Within r²SCAN+rVV10, Au3In2Bi2 in C2/m is found to have a DOS at the Fermi level of 0.37 per eV per atom.
Within r2SCAN, Ag2Sb3S6 in C2/m is found to have a Re(ε) at 633 nm of 16 and an imaginary part of the dielectric constant at a wavelength of 633 nm of 7.8.
Within r2SCAN, SrCu5Zn7 in Imm2 is found to have an average QTAIM atomic volume of Sr of 17.0 Å³, an average QTAIM atomic volume of Cu of 14.1 Å³ and an average QTAIM atomic volume of Zn of 14.8 Å³.
Within r2SCAN, Rb3K3ZnF8 in R-3m is found to have a m_e* in the ab plane of 0.60 mₑ and a c-axis electron effective mass of 0.65 mₑ.
Zr2Ni3Si in R-3m was studied in r2SCAN, where its Zr 4d PDOS per atom integrated over occupied states equals 3.2, its occupied Zr 4d band center relative to the Fermi level equals -2.58 eV, its Ni 3d PDOS per atom integrated over occupied states equals 8.8, its occupied Ni 3d band center relative to the Fermi level equals -2.50 eV, its Si 3p PDOS per atom integrated over occupied states equals 3.1 and its occupied Si 3p band center relative to the Fermi level equals -4.19 eV.
ScMnGa in Imma was studied in r2SCAN, where its lightness in the CIE L*a*b* color space equals 75, its CIE 1976 a* coordinate equals 4, its b* equals 4 and its chroma C* equals 5.
Within r2SCAN, Cs3NbF6 in P-1 is found to have an electron DOS effective mass of 13 mₑ, a 300 K effective density of conduction-band states N_C of 1.2e+21 cm⁻³, an energy of the next same-spin conduction band above the lowest conduction band of 0.63 eV, a spin splitting between the conduction band edges of 0.68 eV, a DOS effective mass m*_DOS (holes) of 21 mₑ and an effective density of states at the valence band edge at 300 K of 2.5e+21 cm⁻³.
Y2ScSe4 in Imma was studied in HSE06, where its calculated band gap equals 0.00 eV.
In2NbCl6 in P21/c was studied in r²SCAN+rVV10, where its electron DOS effective mass equals 4.5 mₑ, its 300 K effective density of conduction-band states N_C equals 2.4e+20 cm⁻³, its energy of the next same-spin conduction band above the lowest conduction band equals 0.00 eV, its effective mass of a hole (m*_h) equals 11 mₑ, its DOS effective mass m*_DOS (holes) equals 8.2 mₑ and its effective density of states at the valence band edge at 300 K equals 5.9e+20 cm⁻³.
CaIrPd in Imma was studied in r2SCAN, where its size of the Pd NMR quadrupolar coupling C_Q equals 179 MHz and its highest NQR transition frequency for Pd equals 52.2 MHz.
Ta4AlC2 in Cmcm was studied in r2SCAN, where its density of states at the Fermi energy including spin-orbit interaction equals 0.34 per eV per atom and its cohesive energy E_c including the spin-orbit interaction equals 7.52 eV atom⁻¹.
Ti3Si in I4/mmm was studied in r2SCAN, where its calculated band gap equals 0.00 eV.
Ti3IrN in Pm-3m was studied in r2SCAN, where its lightness in the CIE L*a*b* color space equals 76, its CIE 1976 a* coordinate equals 0.00, its b* equals 4 and its chroma C* equals 4.
Within r2SCAN, Sc5Pd4Al in P4/mmm is found to have a Drude plasma energy ħΩ_p of 4.97 eV, an rms band velocity at the Fermi level of 5.20 ×10⁵ m/s, a figure of merit ρ_0λ of 11.5 ×10⁻¹⁶ Ω m², a min. plasma freq. of 4.10 eV, a maximum plasma frequency of 5.35 eV and a ρ_0λ along the best axis of 10.1 ×10⁻¹⁶ Ω m².
LaYSi in P4/nmm was studied in r2SCAN, where its shortest Y–Si distance equals 3.03 Å and its shortest La–Si distance equals 3.21 Å.
Sc3Co2Si4 in C2/m was studied in r2SCAN, where its Re(ε) at 633 nm equals 4.1 and its imaginary part of the dielectric constant at a wavelength of 633 nm equals 18.